crystal & symmetry & case & functional & remark & result \\
\hline
Ca$_2$Mg$_3$Ag & R$\bar{3}$m, no. 166 & - & r²SCAN & - & Drude plasma energy (mean over directions) 5.516 eV; Drude plasma energy (in the basal plane) 5.567 eV; Drude plasma energy (along c) 5.412 eV; resistivity times mean free path, ρλ (mean over directions) 13.34 10⁻¹⁶ Ω m²; resistivity times mean free path, ρλ (in the basal plane) 12.85 10⁻¹⁶ Ω m²; resistivity times mean free path, ρλ (along c) 14.45 10⁻¹⁶ Ω m² \\
YLuO$_3$ & R32, no. 155 & - & PBEsol & - & shear modulus (Hill average) 68.36 GPa; Young's modulus (Hill average) 178.6 GPa; elastic constant C11 279.2 GPa; elastic constant C12 139.9 GPa; elastic constant C13 99.84 GPa \\
ordered MgS$_{0.8}$Te$_{0.2}$ & I$\bar{4}$m2, no. 119 & - & SevenNet-0 (machine-learned potential) & - & lowest optical phonon at the zone centre (negative if imaginary) 47.26 cm⁻¹ \\
TaW2MoP4 & P-6m2 & - & PBEsol+SOC & doubtful: it includes the strain energy of another functional's geometry & energy of formation -0.67 eV per atom \\
SrMgAuSiGe & C222$_1$, no. 20 & - & optPBE-vdW & - & volume 21.7 Å³ per atom \\
Ti4ZnInC2 & P-6m2 & - & PET-OMAD-S (machine-learned potential) & - & bulk modulus 126 GPa \\
Pb$_2$VO$_4$ & I4/mmm, no. 139 & lattice fixed to that of Ba$_2$VO$_4$ & HSE06 & - & lowest optical phonon at the zone centre (negative if imaginary) -157.0 cm⁻¹ \\
TaPd$_2$Ni & P4/mmm, no. 123 & - & PBEsol+DMFT & - & largest lasting moment of a d shell in the paramagnet 0.117 μB; largest instantaneous moment of a d shell 1.028 μB; mass enhancement of the quasiparticles 1.094 \\